Computed values

According to HSE06@PBE, rock-salt cesium chloride has a calculated band gap of 6.28 eV. In the lab, CsCl (Pm-3m) shows a band gap of 8.3 eV.
According to GW (G0W0 from PBE), ordered Ga0.5Al0.5As0.5P0.5 [Pmm2, no. 25] (at 4.5 GPa) has a calculated band gap of 1.76 eV.
At the HSE06+D3(BJ) level, Mg2CdAsCl3 [P4/mmm] shows a calculated band gap of 0.89 eV.
At the DFT-HSE06 level, Br3Cl3Cs2Ti [R3m, no. 160] (at 1.5 GPa) shows a calculated band gap of 2.71 eV.